Simulation summary

compound	space group	case	functional	remark	mean transverse strain [%]
Hf4SnS3Se7	P3m1	-0.8% uniaxial strain along [1-100]	HSE06+D3	-	0.137
β-indium monoselenide	-	[0001] axis strained uniaxially by -2%	r2SCAN+D3(BJ)	-	0.288
AlB2-type HfB2	P6/mmm	+3% uniaxial strain along [1-100]	DFT (r2SCAN)	-	-0.456
In3Sb2As	I4/mmm	[110] axis strained uniaxially by +0.8%	DFT (r2SCAN)	-	-0.146
Ru3AlCo3	R3m	[0001] axis strained uniaxially by -3.6%	DFT-PBEsol	not the ground state	0.970
NpCuPO	P4/nmm	[001] axis strained uniaxially by +0.8%	DFT-PBEsol	-	-0.252
In3GaBSb5	R3m	-3% uniaxial strain along [0001]	DFT (r2SCAN)	-	0.820
SnSi5C6	R3	[0001] axis strained uniaxially by -1%	DFT (r2SCAN)	-	0.099
Co4PdCu	P-6	[11-20] axis strained uniaxially by -0.8%	DFT-PBEsol	-	0.267
NbCo2	P6_3/mmc	[0001] axis strained uniaxially by -1%	DFT-PBEsol	-	0.302
Hg2Zn3S5	R3m	-3% uniaxial strain along [1-100]	hybrid DFT (HSE06)	-	0.966
calcite-type nickel carbonate	-	[1-100] axis strained uniaxially by +1%	DFT (r2SCAN)	not the ground state	-0.310
FePt2Ga	I4/mmm	[001] axis strained uniaxially by -2%	DFT-PBEsol	-	0.737
LaGa2	P6/mmm	[1-100] axis strained uniaxially by -1%	DFT (r2SCAN)	-	0.216
Sr2FeIr4Ge3	P-4m2	[110] axis strained uniaxially by -1.5%	DFT-PBEsol	-	0.487
Pb2CGe	R3m	[0001] axis strained uniaxially by -0.75%	DFT (r2SCAN)	-	0.204
Mn4Si7	P-4c2	-1.6% uniaxial strain along [001]	DFT (r2SCAN)	-	0.323
ditungsten boride	I4/mcm	[001] axis strained uniaxially by -0.75%	DFT (r2SCAN)	-	0.244
AlB2-type zirconium diboride	P6/mmm	[0001] axis strained uniaxially by +1%	DFT (r2SCAN)	-	-0.185
CoAl3	P6_3/mmc	[0001] axis strained uniaxially by +1.5%	DFT (r2SCAN)	-	-0.152
SnPb4Se5	R-3m	-1.2% uniaxial strain along [1-100]	DFT (r2SCAN)	-	0.375
MgZnO2	P3m1	-3% uniaxial strain along [11-20]	DFT (r2SCAN)	-	1.024
LaAlS3	R-3c	[1-100] axis strained uniaxially by -3%	hybrid DFT (HSE06)	-	1.501
LuCo3CuC	P6/mmm	[0001] axis strained uniaxially by -0.8%	DFT (r2SCAN)	-	0.212